Calculated properties

| Formula | Space group | Case | Functional | Remark | Result |
|---|---|---|---|---|---|
| HfZr4N | C2/c | (100) surface | RPBE | - | adsorption energy of H by RPBE -1.036 eV |
| beta-yttrium disilicate | #12 | - | r2SCAN | - | calculated band gap 5.44 eV |
| Al2TeS2 | #109 | - | an optimally tuned hybrid (PBE-based, with a spin-orbit correction) | - | calculated excess of the least direct gap over the band gap, by the optimally tuned hybrid 0.03 eV |
| orthorhombic silver aluminate (110) | - | - | r2SCAN | may be polar | surface energy 1.17 J/m2 |
| Co2SrO4 | #59 | - | HSE06 | - | calculated least direct gap 4.11 eV; calculated band gap with spin-orbit coupling 4.03 eV |
| BeCd4Te5 | #82 | - | G0W0@r²SCAN (with r²SCAN's spin-orbit coupling added) | - | calculated least direct gap by G0W0 with spin-orbit coupling 1.96 eV; calculated excess of the least direct gap over the band gap by G0W0 with spin-orbit coupling 0.00 eV |
| La5ScIn6 | Immm | - | r2SCAN | - | net magnetic moment 0.00 μB/atom |
| Ac3N2 | R-3m | - | r2SCAN | - | volume 26.3 Å³/atom |